Task: estimate the result of a mean-field microkinetic model on rev-vdW-DF2 (worse than guessing on published processes) for the TiBr₄/purge/SiH₃CH₃/purge sequence for thermal ALD of TiSi₂ on Si-terminated C49-TiSi₂(021) (cell with a < c < b) (doses: 10 Pa for 2 s then 100 Pa for 10 s, with 5 s purges) (remark: this model missed its lab check; saturation is unsure, as dense layers rebuild the surface; no growth of TiSi2, with solid TiC favoured; that may be false, as this functional puts deposition too far uphill).
Answer: net GPC (Si, 100 °C) 0.00 atoms/nm², net GPC (Ti, 100 °C) 0.00 atoms/nm², net GPC (Si, 200 °C) 0.0087 atoms/nm² and net GPC (Ti, 200 °C) 0.00 atoms/nm²

Task: estimate the r²SCAN result for N on O's site next to Ti on Zr's site in monoclinic ZrO2 (space group P21/c) (charge +2, at a 3-fold site of O, C1 symmetry).
Answer: bond length r(N–O) in the defect centre 1.371 Å and total spin moment m_spin 1 μ_B

Task: estimate the r²SCAN result for a C dopant on an O site (C_O) in ordered Hf₀.₅Zr₀.₅O₂ (space group Pc, monoclinic) (O site, 2 Hf + 2 Zr neighbours at a mean 2.19 Å, net moment 1 μB at charge +3 and 0 μB at charge +2) (remark: it has rearranged away from the named sites; such values missed their lab check).
Answer: luminescence band width at 0 K for capture of an electron by the defect with charge +3 0.47 eV

Q: What does r2SCAN with a full core hole give for a hydroxyl's O at interstitial H (charge +1) in amorphous oxide of In and Zn in the atomic ratio 2:1 (remark: such values missed their lab check; a learned potential made the glass; some sites aren't minima in HSE06; some sites include a lasting rearrangement of the glass)?
A: The O K-edge onset for O bonded to 3 In (σ = 0.25 Mb, 1 eV broadening, calibrated to expt. ZnO peak, avg. of 10 sites) is 533.36 eV, the mean O K-edge leading-edge position at 0.25 Mb for the 3 sites with 1 In and 1 Zn in the first coordination shell (1 eV broadening, calibrated to the experimental ZnO peak position) is 532.89 eV, the mean O K-edge leading-edge position at 0.25 Mb for the 4 sites with 1 In and 2 Zn in the first coordination shell (1 eV broadening, calibrated to the experimental ZnO peak position) is 533.42 eV, the center of gravity of the O K-edge absorption from 528 to 548 eV (mean of 32 sites, 1 eV broadening, energy scale calibrated to the measured ZnO peak) is 539.27 eV, the O K-edge absorption centroid (528–548 eV, 1 eV broadening, calibrated to the measured ZnO peak, minimum over 32 sites) is 538.80 eV and the center of gravity of the O K-edge absorption spectrum between 528 and 548 eV (broadened by 1 eV, calibrated against the measured peak of ZnO, highest of 32 sites) is 539.70 eV.

Q: What does r²SCAN give for a Zn atom (bonded to 4 O; 3.43 Å from the defect) at an O vacancy holding one H (charge +1; as H on metal; the missing O was bonded to 4 Zn; nearest metals Zn at 1.8 Å, Zn at 1.9 Å, Zn at 2.6 Å, Zn at 2.7 Å and Zn at 3.1 Å) in amorphous oxide of Ga and Zn in the atomic ratio 1:5 (remark: such values missed their lab check; a learned potential made the glass)?
A: The nuclear quadrupole coupling constant C_Q of ⁶⁷Zn is -12.7 MHz and the quadrupole asymmetry parameter η is 0.88.

Q: What does r2SCAN + T-matrix and Boltzmann transport give for the Mg interstitial (Mgᵢ) in gallium antimonide (charge +2, defect conc. 1E20 cm-3, w/o free-carrier scattering) (remark: this method missed its lab check on dopants that give free carriers; the defect's scattering is probably a little low)?
A: The average inverse relaxation time for phonon-defect scattering at 0.5 THz (force-constant change ΔK only) is 0.0068 ns⁻¹, the average inverse relaxation time for phonon-defect scattering at 1 THz (force-constant change ΔK only) is 0.22 ns⁻¹, the average inverse relaxation time for phonon-defect scattering at 1.5 THz (force-constant change ΔK only) is 9.6 ns⁻¹, the average inverse relaxation time for phonon-defect scattering at 2 THz (force-constant change ΔK only) is 37 ns⁻¹ and the average inverse relaxation time for phonon-defect scattering at 3 THz (force-constant change ΔK only) is 21 ns⁻¹.

Q: What does HSE06 give for H interstitial close to the Si(001)/Si₂N₂O interface (1.3 Å on the Si side of interface 2, coordinated by 2 Si at charge +1 and by 1 Si at charge -1) (remark: one site in one model; this method missed its lab check; includes rebonding)?
A: The vertical trap level ET − EV(Si) for charge -1 → 0 is 0.63 eV, the E_rel (q: -1 → 0, after the vertical transition) is 0.33 eV and the mass-weighted displacement ΔQ between charge states 0 and -1 is 4.9 amu^½ Å.

Task: estimate the RPBE result for a single Co adatom at a square-microfacet (A-type) step on the Pt(111) surface.
Answer: energy change on moving from the terrace to the foot of the step -0.870 eV

Task: estimate the PW6B95-D3(BJ)//ωB97X-D3(BJ) result for the gas-phase proton-transfer reaction In(CH₃)₃ + HBr → In(CH₃)₂Br + CH₄.
Answer: reaction enthalpy ΔHr (298 K) -185.6 kJ/mol

Task: estimate the vdW-DF2 result for CF₂ adsorbed on clean tetragonal W₂N(001) (β-Mo₂N type) (associative (non-dissociative) adsorption at 0.68 nm⁻²) (remark: the surface is metastable, as it has a lower form; at best metastable, as a reacted form is lower in r2SCAN+rVV10).
Answer: d_min(C_ads-W_surf) 2.07 Å

Q: What does HSE06 on r2SCAN geometries give for an In atom (bonded to 5 O; 2.55 Å from the defect) (the lower in coupling of 2 such) at interstitial H (charge +1; as a hydroxyl; nearest metals In at 2.5 Å, In at 2.6 Å, In at 2.6 Å, In at 2.7 Å and In at 3.2 Å) in amorphous In-Ga-Zn-O (In:Ga:Zn = 10:1:1) (remark: such values missed their lab check, which had only other elements; a learned potential made the glass)?
A: The indium-115 quadrupolar coupling C_Q is -295 MHz.

Q: What does ωB97M-V//ωB97X-D3(BJ) give for the gas-phase ligand exchange between Ti(N(CH₃)₂)4 and BCl₃ giving Ti(N(CH₃)₂)3Cl and BCl₂N(CH₃)₂?
A: The Eckart tunnelling factor κ at 100 °C for the highest TS is 1, the Eckart tunnelling factor κ at 200 °C for the highest TS is 1, the Eckart tunnelling factor κ at 300 °C for the highest TS is 1 and the Eckart tunnelling factor κ at 400 °C for the highest TS is 1.

Q: What does r2SCAN+rVV10 give for an In atom (bonded to 2 C and O, and to O of the surface) of intact adsorbed InMe2(OiPr) on (101) face of alpha-cristobalite SiO₂ carrying 4.9 hydroxyls per square nanometre as single silanols (coverage = 0.61/nm2) (remark: at best metastable, as a reacted form is lower)?
A: The internuclear distance of the indium-carbon bond is 2.14 Å, the internuclear distance of the indium-oxygen bond is 2.16 Å, the interatomic distance of the In-O bond (adsorbate to substrate) is 2.37 Å and the vertical offset Δz from the highest non-H atom of the pre-adsorption surface is 1.9 Å.

Task: estimate the rev-vdW-DF2 on r2SCAN+rVV10 geometries result for one N2 molecule in amorphous As2Se3 (at one cell's bottleneck, centred 2.44 Å from the nearest atom of the undisturbed glass, closest contact N to Se 2.86 Å) (remark: not checked against measurements; a learned potential made the glass; the top is approximate, as no saddle converged).
Answer: activation energy for permeation, from the gas phase to the top of the easiest path through the glass 0.63 eV and diffusion activation energy ED (maximum along the most favourable pathway through the glass, measured from the most stable site) 0.79 eV

Q: What does HISS give for a normal As-As bond with an extra O atom near the Al₂O₃/GaAs(001) interface with As termination (distance from interface 1 1.0 Å, within GaAs, upper (001) face ending in As and adjoining Al₂O₃) (remark: one site in one model; the passivant doesn't stay bonded at the defect; the defect moves or rebonds away from this site; includes a wider rearrangement of the stack; not checked against measurements)?
A: The passivation reaction energy relative to O₂ molecules, with the Fermi level at GaAs midgap (negative if exothermic) is -2.23 eV and the passivation reaction energy (negative if exothermic) from H2O, releasing H2 (Fermi level at mid-gap of GaAs) is 0.53 eV.

Q: What does DD-r2SCAN give for a Sn–Ta defect pair (Sn_Hf–Ta_Hf) in monoclinic hafnium oxide (spin state with total moment 1 μB for defect charge -2 and 2 μB for defect charge -3) (remark: the pair isn't bound at some charges; such barriers missed their lab check, and real ones can be far lower)?
A: The classical thermal barrier for electron capture from the 1D configuration-coordinate model, starting charge state -2 is 0.02 eV and the Marcus barrier for conduction-band electron capture by the -2 charge state is 0.02 eV.